First-principles data

Ta₂Ni (No. 69) by HSE06 => D(E) averaged from about 0.4 eV below to about 0.4 eV above EF 0.698 states/eV per atom
CaRhCl6 (R-3m) by MS0 => formation enthalpy -1.23 eV/atom
Cu₄SnP₁₀ (No. 160) by PBEsol (remark: doubtful: the gap is so narrow that the bands may be crossed or inverted) => calculated band-gap energy 0.12 eV
magnesium indium telluride (No. 111) by DD-r²SCANH => calculated band-gap energy 1.87 eV
GaAlS₃ (No. 9), under uniaxial strain of +0.5% in the [001] direction by PBEsol => frequency of the lowest Γ-point optical mode (negative values denote imaginary frequencies) 73.12 1/cm, direction-averaged optical dielectric constant 5.670, orientationally averaged refractive index in the long-wavelength limit 2.381
Be5Se2Te3 (I-4m2) by MGGAC => me* 0.42 m0
Sn₂AuI₇ (No. 2) by HSE06 => calculated band-gap energy 1.16 eV
La₂GeCN₄F₂ (No. 12) by PBEsol => compression modulus 59 GPa